DFT results

Compound  Space group  Case  Method  Remark  Result
AuAg2Br3  Cmcm, No. 63  in the unit cell of AuAg2Cl3  DFT-PBEsol  -  average nearest-neighbor distance 2.587 angstrom; mean first-shell distance at the Br site 2.662 angstrom
ordered InSbS1.5TeSe0.5  -  two-dimensional structure, in the unit cell of Bi2Sb2S3Te2Se  DFT-PBEsol  -  average nearest-neighbor distance 2.618 angstrom; vertical distance between the top and bottom atoms 6.850 angstrom; ⟨d⟩ from the In site to its 5 NNs 2.700 angstrom
ScGaN2  Cm  -2.25% biaxial strain in the (001) plane, other dimensions held  DFT (LDA)  -  average nearest-neighbor distance 1.940 angstrom; minimum first-shell distance around Sc 1.997 angstrom; longest Sc bond length in the first coordination shell 2.116 angstrom
YbTiWO6  P4mm  on the lattice of YbHfWO6  DFT-PBEsol  doubtful  average nearest-neighbor distance 1.944 angstrom
α-BiI  C2/m  +1.2% shear strain between [010] and [100]  r2SCAN+D3(BJ)  -  average nearest-neighbor distance 3.079 angstrom; minimum first-shell distance around Bi 3.025 angstrom; longest Bi bond length in the first coordination shell 3.128 angstrom
orthorhombic NiGe  Pnma  +3% biaxial strain in the (001) plane, other dimensions held  DFT-PBEsol  -  average nearest-neighbor distance 2.357 angstrom; minimum first-shell distance around Ni 2.357 angstrom; longest Ni bond length in the first coordination shell 2.824 angstrom
Mg2PdAl  F-43m, No. 216  in the unit cell of Li2PdAl  DFT-PBEsol  -  average nearest-neighbor distance 2.614 angstrom; ⟨d⟩ from the Mg site to its 8 NNs 2.614 angstrom
Pt4Na7Sb  R3m, No. 160  in the unit cell of Pt4Bi7Sb  DFT-PBEsol  -  average nearest-neighbor distance 2.688 angstrom; ⟨d⟩ from the Na site to its 4 NNs 2.935 angstrom
HfMoN2  P-6m2  on the lattice of HfZrN2  DFT (LDA)  -  average nearest-neighbor distance 2.235 angstrom; ⟨d⟩ from the Mo site to its 6 NNs 2.222 angstrom
HfZrN  Cmmm  on the lattice of HfTiN  DFT-PBE  -  average nearest-neighbor distance 2.129 angstrom; ⟨d⟩ from the Zr site to its 3 NNs 2.116 angstrom
PbCuO2  P4/nmm, No. 129  (001) plane strained biaxially by +1.6%, remaining dimensions unchanged  rev-vdW-DF2  -  average nearest-neighbor distance 2.077 angstrom; minimum first-shell distance around Pb 2.331 angstrom; longest Pb bond length in the first coordination shell 2.331 angstrom
ordered BaZr0.5Ti0.5O3  P4/mmm, No. 123  (001) plane strained biaxially by +3%, remaining dimensions unchanged  DFT-PBEsol  -  average nearest-neighbor distance 2.213 angstrom; minimum first-shell distance around Ti 1.938 angstrom; longest Ti bond length in the first coordination shell 2.114 angstrom
CuPt-ordered In2PAs  R3m  +3% biaxial strain in the (10-10) plane, other dimensions held  DFT-r2SCAN  -  average nearest-neighbor distance 2.626 angstrom; minimum first-shell distance around As 2.654 angstrom; longest As bond length in the first coordination shell 2.709 angstrom
Ba2BiTaO6  P4/mmm, No. 123  in the unit cell of Sr2BiTaO6  DFT-r2SCAN  -  average nearest-neighbor distance 2.232 angstrom; ⟨d⟩ from the Ba site to its 12 NNs 3.004 angstrom
Al2BN3  -  two-dimensional structure, in-plane strain: -1%, biaxial  DFT-PBEsol  -  average nearest-neighbor distance 1.562 angstrom; vertical distance between the top and bottom atoms 0.000 angstrom; minimum first-shell distance around B 1.453 angstrom; longest B bond length in the first coordination shell 1.453 angstrom
Ca2NH  P-3m1, No. 164  +4.5% [11-20]/[1-100] shear strain  DFT-PBE  -  average nearest-neighbor distance 2.446 angstrom; minimum first-shell distance around H 2.686 angstrom; longest H bond length in the first coordination shell 2.749 angstrom
gamma-MoC  -  +1% strain along [0001], no Poisson relaxation  DFT-PBE  -  average nearest-neighbor distance 2.208 angstrom; minimum first-shell distance around C 2.208 angstrom; longest C bond length in the first coordination shell 2.208 angstrom
Hg3Sn  C2/m, No. 12  in the unit cell of In3Sn  DFT-PBEsol  -  average nearest-neighbor distance 2.980 angstrom; ⟨d⟩ from the Hg site to its 12 NNs 3.357 angstrom
T′-Pr2CuO4  I4/mmm  +2.4% biaxial strain in the (001) plane, other dimensions held  DFT-PBE  -  average nearest-neighbor distance 2.228 angstrom; minimum first-shell distance around Cu 2.033 angstrom; longest Cu bond length in the first coordination shell 2.033 angstrom
MgFeO2  Pmmm, No. 47  (001) plane strained biaxially by +1%, remaining dimensions unchanged  DFT-PBE  -  average nearest-neighbor distance 2.142 angstrom; minimum first-shell distance around O 2.142 angstrom; longest O bond length in the first coordination shell 2.167 angstrom
wurtzite AlAs  P63mc  +4.5% shear strain between [0001] and [11-20]  DFT-PBEsol  -  average nearest-neighbor distance 2.448 angstrom; minimum first-shell distance around Al 2.448 angstrom; longest Al bond length in the first coordination shell 2.467 angstrom
Pd8In2Se  P4/mmm, No. 123  +4.5% [100]/[001] shear strain  DFT (LDA)  -  average nearest-neighbor distance 2.603 angstrom; minimum first-shell distance around In 2.720 angstrom; longest In bond length in the first coordination shell 2.856 angstrom
4H-Ge  -  (10-10) plane strained biaxially by +3%, remaining dimensions unchanged  DFT-PBEsol  -  average nearest-neighbor distance 2.491 angstrom; minimum first-shell distance around Ge 2.491 angstrom; longest Ge bond length in the first coordination shell 2.544 angstrom
RbMgF3  Pm-3m, No. 221  in the unit cell of CsMgF3  DFT-PBEsol  -  average nearest-neighbor distance 2.260 angstrom; ⟨d⟩ from the Rb site to its 12 NNs 2.951 angstrom